DFT results

Formula, Method, Remark, Result
orthorhombic V₃B₄(110)/tetragonal ScVO₄(100), r²SCAN+rVV10, this method failed a lab check: work of separation, ideal work of separation 1.32 J/m^2
I-42d MgGeAs2(110) on I-42d AgInS2(110), HSE06, not checked against measurements, band offset VBM(MgGeAs₂) − VBM(AgInS₂) 0.67 eV; band offset CBM(MgGeAs₂) − CBM(AgInS₂) 0.74 eV